Calculated properties

Compound; Symmetry; System; Functional; Remark; Quadrupole coupling eQVzz/h of ⁹¹Zr [MHz]; Net spin on the atom (in its Voronoi cell) [electrons]
monoclinic ZrO2; P21/c, #14; complex formed by nitrogen substituting for oxygen and yttrium substituting for zirconium (NO–YZr), charge +1, spin 1/2, on the O site with 3 Zr at a mean 2.09 Å, about C1 symmetry, nucleus: Zr with 7 O at 2.07 to 2.32 Å, 3.19 Å from the atom with the most spin; r2SCAN on HSE06 geometries; -; -46.2; 0.007
ordered Hf0.5Zr0.5O2; Pc, #7; strontium substituting for hafnium (SrHf), polar orthorhombic phase, Hf and Zr in alternate (001) planes, charge -1, spin 1/2, about C1 symmetry, nucleus: Zr with 7 O at 2.03 to 2.29 Å, 4.01 Å from the atom with the most spin; PBEsol on HSE06 geometries; this charge is never the stable one; 23.5; 0.010